DFT results

Within r2SCAN+rVV10, a 5-atom Nb cluster on the hydroxylated α-Al₂O₃(0001) surface (bridging OH density 15.3 nm⁻²) (energetically preferred flat adsorption geometry) (remark: may include a change of the surface itself) is found to have a r_min(Nb-Nb) within the cluster of 2.21 Å, a nearest-neighbor distance to a surface O atom of 2.28 Å, a net atomic charge summed over the cluster, Bader method of 0.49 e, a sum of the Hirshfeld spin moments of the cluster atoms of 2.6 μ_B and an adhesion energy relative to the free cluster frozen in its supported geometry (positive = bound) of 2.99 eV.